{"compound": "CuAu-type In0.5Ga0.5As", "system": "pair made of Be substituting for Ga and an As-site vacancy (Be_Ga–V_As), In and Ga in alternate (001) planes (the real alloy is mostly random), charge 0, Cs symmetry, local vibrational mode: the highest of 3, mainly a stretch of As-Be", "method": "r2SCAN meta-GGA", "share of the mode's kinetic energy (on the defect's Be)": 0.93, "share of the mode's kinetic energy (on an As 2.22 Å from the defect's Be)": 0.05, "angle of the motion from the c axis (for the defect's Be) [degrees]": 39}
{"compound": "zinc-blende InP", "space_group": "F-43m", "system": "Si on In's site next to a vacancy of P, charge 0, Cs symmetry, local vibrational mode: the 5th highest of 6, in a phonon gap", "method": "r2SCAN meta-GGA", "share of the mode's kinetic energy (on the defect's Si)": 0.33, "share of the mode's kinetic energy (on a P 2.38 Å from the defect's Si)": 0.14, "share of the mode's kinetic energy (on a nearby In, the highest in share of 3 such)": 0.11, "share of the mode's kinetic energy (on a nearby In, the 2nd highest in share of 3 such)": 0.07, "share of the mode's kinetic energy (on a nearby In, the 3rd highest in share of 3 such)": 0.06, "share of the mode's kinetic energy (on a P 2.36 Å from the defect's Si, the higher in share of 2 such)": 0.03}